compound, system, method, remark, "V_2 − V_1 (mean electrostatic potential at each layer's atoms, layers numbered from the bottom) [mV]", "V_3 − V_2 (mean electrostatic potential at each layer's atoms, layers numbered from the bottom) [mV]"
3-monolayer-thick WS₂ film stacked AbA/BcB/AbA, "site letters run upward through the stack, cations lowercase and anions uppercase", optB86b-vdW, not checked against measurements, -48.7, 48.7
3-layer stack of BN in Ab Bc Ab stacking, "site letters run upward through the stack, cations lowercase and anions uppercase", rev-vdW-DF2, not checked against measurements, 154.9, -154.9